Calculated properties

DFT (r2SCAN) run on monoclinic V₂TiO₅ (#15) finished: volumetric mass density = 4.59 g/cm3, energy above the convex hull of competing phases = 16 meV/atom, cohesion energy = 6.42 eV per atom; vs experimental value: density 4.536 g/cm³ (berdesinskiite, from X-ray cell)
r²SCAN+rVV10 run on rhombohedral TcCu₂Cl₆ (#148) finished: volumetric mass density = 3.82 g/cm3, energy above the convex hull of competing phases = -31 meV/atom, cohesion energy = 3.42 eV per atom
DFT (r2SCAN) run on NbBe2H9 (P1) finished: volumetric mass density = 2.03 g/cm3, energy above the convex hull of competing phases = 68 meV/atom, cohesion energy = 2.97 eV per atom
r²SCAN+U run on hexagonal Mn₂CaSrO₆ (#187) finished: volumetric mass density = 4.65 g/cm3
r²SCAN+U run on monoclinic Cr₂ScK₄F₁₂ (#8) finished: volumetric mass density = 3.07 g/cm3, energy above the convex hull of competing phases = 40 meV/atom
DFT (r2SCAN) run on Rb2Li3MnS4 (Ibam) finished: volumetric mass density = 2.79 g/cm3, cohesion energy = 3.44 eV per atom, electronic density of states at the Fermi level N(EF) = 0.352 per eV per atom
DFT (r2SCAN) run on Li3Lu4Pt4Si4 (P-43m) finished: volumetric mass density = 10.61 g/cm3, energy above the convex hull of competing phases = 94 meV/atom, cohesion energy = 5.16 eV per atom, electronic density of states at the Fermi level N(EF) = 0.27 per eV per atom
optB86b-vdW run on HSi2O3Cl (P1) finished: volumetric mass density = 1.97 g/cm3, energy above the convex hull of competing phases = 31 meV/atom
DFT (r2SCAN) run on double perovskite LuSr₂SbO₆ (#14) finished: volumetric mass density = 6.87 g/cm3, energy above the convex hull of competing phases = -97 meV/atom, cohesion energy = 5.70 eV per atom; vs experimental value: LuSr2SbO6 (cubic, Fm-3m): density 6.9 g/cm³
r²SCAN+rVV10 run on KYZrS4 (Pmma) finished: volumetric mass density = 2.92 g/cm3, cohesion energy = 5.37 eV per atom
DFT-PBE run on monoclinic CoNa₄O₃ (#9) finished: volumetric mass density = 2.75 g/cm3, energy above the convex hull of competing phases = 14 meV/atom, cohesion energy = 3.53 eV per atom
r²SCAN+rVV10 run on trigonal ZrFeI (#164) finished: volumetric mass density = 6.37 g/cm3, energy above the convex hull of competing phases = 127 meV/atom, cohesion energy = 4.62 eV per atom, electronic density of states at the Fermi level N(EF) = 0.14 per eV per atom